At the PBE+D3(BJ) level, Te3O4 [Pmmm] (at 2 GPa) shows a longest distance from Te to its first shell of neighbours of 2.704 Å and a change in volume of -4.248 %.
At the r²SCAN level, CsLiS [P63/mmc] shows an elastic constant C33 of 52.62 GPa, an elastic constant C44 of 15.78 GPa, a Poisson's ratio (Hill average) of 0.224, a longitudinal speed of sound in a polycrystal of 3.776 km/s, a transverse speed of sound in a polycrystal of 2.252 km/s and an elastic Debye temperature of 244.5 K.
According to MACE-MPA-0 (machine-learned potential), orthorhombic ScNbO₄ [No. 65] has a lowest optical phonon at the zone centre (negative if imaginary) of -143.6 cm⁻¹.
According to GGA-PBE, monoclinic Mg₆SnZnSe₈ [No. 12] has a shortest distance from Se to its first shell of neighbours of 2.717 Å and a longest distance from Se to its first shell of neighbours of 2.918 Å.